{"formula": "dissociation of adsorbed SiFI into SiI* and F* on Si-terminated NbSi2(10-12)", "xc": "rev-vdW-DF2", "remark": "the surface itself rearranges", "fluorine-silicon distance in the activated complex (bond being broken) [Å]": 2.23, "rigid-slab imaginary frequency at the first-order saddle point, given as a positive number [cm-1]": 161, "total net Bader charge of the adsorbed species in the TS geometry [e]": -0.73, "ZPVE correction to the forward barrier height [eV]": -0.02}
{"formula": "F transfer from adsorbed SiClF to the Si/Ti-terminated C54-TiSi2(131) surface (unit cell with a < b < c) to give SiCl* and F*", "xc": "rev-vdW-DF2", "fluorine-silicon distance in the activated complex (bond being broken) [Å]": 2.23, "rigid-slab imaginary frequency at the first-order saddle point, given as a positive number [cm-1]": 166, "total net Bader charge of the adsorbed species in the TS geometry [e]": -0.92, "ZPVE correction to the forward barrier height [eV]": -0.02}
{"formula": "surface reaction SiClF* → SiCl* + F* on the Ni-terminated δ-Ni2Si(100) surface (axes b < a < c)", "xc": "rev-vdW-DF2", "fluorine-silicon distance in the activated complex (bond being broken) [Å]": 2.13, "rigid-slab imaginary frequency at the first-order saddle point, given as a positive number [cm-1]": 185, "total net Bader charge of the adsorbed species in the TS geometry [e]": -0.25, "ZPVE correction to the forward barrier height [eV]": -0.03}
{"formula": "SiClF* → SiCl* + F* on the Si-terminated tetragonal WSi2(112) surface", "xc": "rev-vdW-DF2", "fluorine-silicon distance in the activated complex (bond being broken) [Å]": 1.86, "rigid-slab imaginary frequency at the first-order saddle point, given as a positive number [cm-1]": 172, "total net Bader charge of the adsorbed species in the TS geometry [e]": -0.46, "ZPVE correction to the forward barrier height [eV]": -0.03}
{"formula": "the reaction SiH2F2* → SiH2F* + F* on Si-terminated hexagonal MoSi2(10-11)", "xc": "rev-vdW-DF2", "fluorine-silicon distance in the activated complex (bond being broken) [Å]": 1.88, "rigid-slab imaginary frequency at the first-order saddle point, given as a positive number [cm-1]": 169, "total net Bader charge of the adsorbed species in the TS geometry [e]": -0.37, "ZPVE correction to the forward barrier height [eV]": -0.03}
{"formula": "dissociation of adsorbed SiF2I2 into SiFI2* and F* on Si-terminated Mo3Si(110)", "xc": "rev-vdW-DF2", "fluorine-silicon distance in the activated complex (bond being broken) [Å]": 2.65, "rigid-slab imaginary frequency at the first-order saddle point, given as a positive number [cm-1]": 120, "total net Bader charge of the adsorbed species in the TS geometry [e]": -0.91, "ZPVE correction to the forward barrier height [eV]": -0.04}
{"formula": "the reaction SiF2* → SiF* + F* on Si-terminated MnP-type RhSi(011) (axes b < a < c)", "xc": "rev-vdW-DF2", "fluorine-silicon distance in the activated complex (bond being broken) [Å]": 2.29, "rigid-slab imaginary frequency at the first-order saddle point, given as a positive number [cm-1]": 92, "total net Bader charge of the adsorbed species in the TS geometry [e]": -0.10, "ZPVE correction to the forward barrier height [eV]": -0.03}
{"formula": "SiF3* → SiF2* + F* on Ir(211)", "xc": "rev-vdW-DF2", "fluorine-silicon distance in the activated complex (bond being broken) [Å]": 2.42, "rigid-slab imaginary frequency at the first-order saddle point, given as a positive number [cm-1]": 134, "total net Bader charge of the adsorbed species in the TS geometry [e]": 0.13, "ZPVE correction to the forward barrier height [eV]": -0.03}
{"formula": "surface reaction SiF(ads) → F(ads) + Si(ads) on Mo(110)", "xc": "rev-vdW-DF2", "fluorine-silicon distance in the activated complex (bond being broken) [Å]": 2.20, "rigid-slab imaginary frequency at the first-order saddle point, given as a positive number [cm-1]": 205, "total net Bader charge of the adsorbed species in the TS geometry [e]": -0.66, "ZPVE correction to the forward barrier height [eV]": -0.03}
{"formula": "dissociation of adsorbed SiH3F into SiH3* and F* on Si-terminated NiSi2(111)", "xc": "rev-vdW-DF2", "fluorine-silicon distance in the activated complex (bond being broken) [Å]": 1.84, "rigid-slab imaginary frequency at the first-order saddle point, given as a positive number [cm-1]": 236, "total net Bader charge of the adsorbed species in the TS geometry [e]": -0.31, "ZPVE correction to the forward barrier height [eV]": -0.04}
{"formula": "the reaction SiF* + H* → HF* + Si* on Ru/Si-terminated CsCl-type RuSi(110)", "xc": "rev-vdW-DF2", "fluorine-silicon distance in the activated complex (bond being broken) [Å]": 2.00, "TS F···H distance (bond formation) [Å]": 1.15, "rigid-slab imaginary frequency at the first-order saddle point, given as a positive number [cm-1]": 851, "total net Bader charge of the adsorbed species in the TS geometry [e]": 0.38, "ZPVE correction to the forward barrier height [eV]": -0.08}
{"formula": "SiF2I(ads) → SiFI(ads) + F(ads) on Si-terminated IrSi(011) (axes b < a < c)", "xc": "rev-vdW-DF2", "fluorine-silicon distance in the activated complex (bond being broken) [Å]": 1.99, "rigid-slab imaginary frequency at the first-order saddle point, given as a positive number [cm-1]": 175, "total net Bader charge of the adsorbed species in the TS geometry [e]": -0.01, "ZPVE correction to the forward barrier height [eV]": -0.03}